Calculated properties

crystal, symmetry, functional, DOS within ~0.2 eV of EF [states/eV per atom]
Au5V4, "I4/mmm, #139", DFT-PBE, 0.800
Bi2Cu3Au3, "Amm2, #38", DFT-PBE, 0.351